Simulation summary

[LDA] Cr2 Mo1 N2 Nb1(110) slab (space group P4mm, tetragonal), 6.4 Å slab (remark: doubtful): mean density of states in a window of roughly ±0.2 eV centred on EF = 0.799 states/eV per atom
[r2SCAN] AgCu2 (space group P-3m1), (11-20) surface, 6.7 Å film: mean density of states in a window of roughly ±0.2 eV centred on EF = 0.292 states/eV per atom
[r2SCAN+D3(BJ)] Ga (space group Cmce), (010) surface, 11.5 Å film: mean density of states in a window of roughly ±0.2 eV centred on EF = 0.560 states/eV per atom
[LDA] zinc blende TlBi: mean density of states in a window of roughly ±0.2 eV centred on EF = 0.282 states/eV per atom, average band velocity magnitude at EF = 6.817 10⁵ m/s